DFT results

[r2SCAN meta-GGA] sodium trifluorocuprate [Pnma]: density = 4.13 g/cc, decomposition energy (negative if stable) = -6 meV atom⁻¹
[DFT (PBEsol)] Ba₂Ni₂O₅ [Fdd2]: density = 5.98 g/cc
[rev-vdW-DF2] chlorine nitrate [P2₁]: density = 1.94 g/cc, decomposition energy (negative if stable) = 36 meV atom⁻¹
[DFT (PBE)] cadmium hexafluorozirconate [Fm3̄m]: density = 3.37 g/cc, decomposition energy (negative if stable) = -51 meV atom⁻¹, cohesive energy (E_coh) = 4.92 eV atom⁻¹